Calculated properties

MACE-MPA-0 (machine-learned potential) predicts that SbGaSe2S (Pm) (remark: doubtful: it includes the strain energy of another functional's geometry) has an enthalpy of formation of -0.35 eV atom⁻¹.
DFT-r2SCAN predicts that a neutral S vacancy (site 2 of 5) in a sheet of Ti3S5Se (27-atom cell) has a DOS within ~0.4 eV of E_F of 0.365 states/eV per atom.